First-principles data

AuCa₂IO₂ [#166], +0.75% biaxial strain in the (10-10) plane
functional: r2SCAN meta-GGA
lattice constant a: 3.874 Å
lattice constant c: 29.96 Å
density: 5.540 g/cm³
mean distance to the nearest neighbour: 2.329 Å
shortest distance from O to its first shell of neighbours: 2.019 Å
longest distance from O to its first shell of neighbours: 2.019 Å

AlAs₃Ga₄Sb₂ [#44]
functional: HLE16
electron effective mass: 0.03 m_e

Ge₅Se₇ [#12]
functional: r²SCAN+rVV10
remark: doubtful
density of states within about 0.4 eV of the Fermi level: 0.253 states/eV per atom

C₂Cr₂RuTi [#194]
functional: HSE06 hybrid DFT
remark: doubtful: the cells may be in different spin or electronic states, so their differences needn't come from the stated change
formation energy: 0.09 eV/atom

C₄Hf₄Nb [#87]
functional: r2SCAN meta-GGA
lattice constant a: 7.256 Å
lattice constant c: 4.616 Å
density: 11.68 g/cm³
mean distance to the nearest neighbour: 2.201 Å
shortest distance from Hf to its first shell of neighbours: 2.195 Å
longest distance from Hf to its first shell of neighbours: 2.374 Å

La₂O₆W [#31]
functional: DFT (PBEsol)
hole mass (harmonic mean over directions): 2.464 m_e

Al₂Ir₃Mn [#164], spins 90° spiral
functional: DFT (PBEsol)
remark: doubtful
energy relative to the parallel start: 51.18 meV per Mn atom

AlAs₂BGaP [#1], P1 order with 56% unlike pairs
functional: B3PW91
remark: doubtful: it includes the strain energy of another functional's geometry
energy relative to the C2 order: -0.281 meV/atom

Fe₆In₂N [#123]
functional: HSEsol
calculated band gap: 0.00 eV

Al₄Pd₅Y [#123], -0.75% uniaxial strain along [100]
functional: DFT (PBEsol)
remark: doubtful: the k-mesh, or the interpolation on it, may be too coarse
energy relative to the unstrained cell: 0.316 meV/atom
uniaxial stress, positive in tension: -0.948 GPa

α-selenious anhydride, +2.25% shear strain between [110] and [001]
functional: B3LYP
calculated band gap: 5.35 eV

tristrontium diarsenide [#167]
functional: DFT (PBEsol)
density: 3.784 g/cm³
mean distance to the nearest neighbour: 3.053 Å
lattice constant a: 7.825 Å
lattice constant c: 20.49 Å
shortest distance from Sr to another atom: 3.053 Å

Au₃Fe₄Pt₂ [#44]
functional: PBEsol+DMFT
largest lasting moment of a d shell in the paramagnet: 2.548 μB
largest instantaneous moment of a d shell: 2.776 μB

Co₇CuNb₃Ti [#160], -4.5% uniaxial strain along [11-20], other dimensions held
functional: MACE-MPA-0 (machine-learned potential)
energy relative to the unstrained cell: 29.16 meV/atom
uniaxial stress, positive in tension: -17.30 GPa

L12 Pt₃V
functional: PBEsol+DMFT
largest lasting moment of a d shell in the paramagnet: 1.321 μB
largest instantaneous moment of a d shell: 2.201 μB
mass enhancement of the quasiparticles: 2.051

Sr3Ta2O3S4 [P63]
functional: BEEF-vdW
formation energy: -2.24 eV/atom